SevenNet-0 (machine-learned potential) gives AgC2S2O6F6 in P-1 (remark: doubtful: it includes the strain energy of another functional's geometry) a ΔHf of -1.24 eV/atom.
PBEsol predicts that tetragonal TaPt2 in I4/mmm, no. 139 has a ΔHf of -0.75 eV/atom.
PET-OMat-S (machine-learned potential) predicts that tetragonal HfAuIn in I4/mmm, no. 139 has a ΔHf of -0.36 eV/atom.
r2SCAN gives ZrSbSe in Immm a ΔHf of -1.08 eV/atom.
rMS-RPBEl predicts that MgLaIr2Ge2 in P-3m1 (remark: doubtful: it includes the strain energy of another functional's geometry) has a ΔHf of -0.65 eV/atom.
WC gives trigonal CoNi2 in P-3m1, no. 164 a ΔHf of -0.01 eV/atom.
BLYP predicts that monoclinic Lu5Ir2 in C2/c, no. 15 (remark: doubtful: it includes the strain energy of another functional's geometry) has a ΔHf of -0.82 eV/atom.
SevenNet-l3i5 (machine-learned potential) predicts that hexagonal LaSiO3F in P-62m, no. 189 has a ΔHf of -3.07 eV/atom.
TPSS predicts that orthorhombic Cd2HgS2Te in Imm2, no. 44 (remark: doubtful: it includes the strain energy of another functional's geometry) has a ΔHf of -0.38 eV/atom.
PET-OMat-S (machine-learned potential) predicts that hexagonal Hf6CoIn2 in P-62m, no. 189 has a ΔHf of -0.22 eV/atom.
r2SCAN predicts that ZrCoHg in P-62m (remark: doubtful: the cell isn't fully relaxed) has a ΔHf of -0.07 eV/atom.
r²SCAN+rVV10 gives ScTaCo2Bi2 in Pmn21 a ΔHf of -0.25 eV/atom.
r2SCAN gives trigonal GaAl2N3 in P31m, no. 157 a ΔHf of -1.35 eV/atom.
HSE06+D3(BJ) gives an ultrathin sheet of rhombohedral ScIn2Se4 in R-3m, no. 166 (1L nanosheet) (remark: doubtful: it includes the strain energy of another functional's geometry) a ΔHf of -0.92 eV/atom.
r2SCAN predicts that an ultrathin sheet of rhombohedral NiSe (nickel monoselenide) in R-3m, no. 166 (1L nanosheet) (remark: doubtful: it includes the strain energy of another functional's geometry) has a ΔHf of -0.27 eV/atom.
HSE06 gives HfGeSi2O8 in Cmm2 a ΔHf of -2.56 eV/atom.
r2SCAN gives tetragonal Ti4RuAg in P4/mmm, no. 123 a ΔHf of -0.31 eV/atom.
PBEsol+D3(BJ) predicts that tetragonal Cd4ZnSe5 in I-4, no. 82 (remark: doubtful: it includes the strain energy of another functional's geometry) has a ΔHf of -0.46 eV/atom.
r²SCAN+rVV10 gives monoclinic MgCdHgTe3 in Cm, no. 8 (remark: doubtful: it includes the strain energy of another functional's geometry) a ΔHf of -0.55 eV/atom.
r2SCAN gives tetragonal La2Ru4Al3InB2 in I4mm, no. 107 a ΔHf of -0.64 eV/atom.
Measurements on TiS2 (α, P-3m1) find a formation enthalpy of -97.3 kcal/mol, or -1.41 eV/atom (298 K). LDA gives cubic titanium disulphide a ΔHf of -1.66 eV/atom.
r²SCAN+D3(BJ) predicts that an ultrathin sheet of monoclinic TiSnSe4 in C2/m, no. 12 (1L nanosheet) (remark: doubtful: it includes the strain energy of another functional's geometry) has a ΔHf of -0.71 eV/atom.
MS-PBEl gives rhombohedral LiRuO3 in R3c, no. 161 (remark: doubtful: it includes the strain energy of another functional's geometry) a ΔHf of -1.19 eV/atom.
r2SCAN predicts that rhombohedral Ge13Si in R3, no. 146 has a ΔHf of 0.00 eV/atom.